Computed values

Formula  Symmetry  Functional  Remark  Average electron effective mass [m₀]
ScPb2TaO6  Amm2  LDA  doubtful  1.18
yttrium aluminum nitride Y4Al3N7  No. 160  HISS  -  0.38
lanthanum zinc hafnium oxide La2ZnHfO6  No. 148  PBEsol+U  -  1.93
LaGeN2F  Cmcm  PBEsol  -  0.66
beryllium mercury magnesium selenide BeHgMg2Se4  No. 160  r²SCAN  -  0.16
actinium indium sulfide AcInS2  No. 11  r²SCAN  doubtful  0.55
InGa2B2P5  No. 160  HSE12s  -  0.32
ordered TiPtGe0.5Si0.5  No. 115  HSE06  doubtful  0.60
ordered GeS0.4Se0.4Te0.2  No. 160  HSE06  -  0.24
Al4C2SSe  I-4  LDA  -  0.31
BaAs2B2O7  No. 155  PBEsol  -  0.88
Li4CuNI2  Immm  r²SCAN  -  0.42
Sn2Ge2RuP4  No. 1  r²SCAN  -  0.21
YAgTeSe  No. 35  WC  -  0.32
Sr2HfS4  I4/mmm  AM05  -  0.24
B3Al4P3As4  No. 160  PBEsol  -  0.33